P substituting for Si at the (011) twin boundary in MnP-type NiSi, one solute atom per 0.66 nm²
functional: RPBE
remark: not checked against measurements
solute segregation energy to the energetically preferred site from a substitutional site in bulk NiSi (negative if bound): -0.09 eV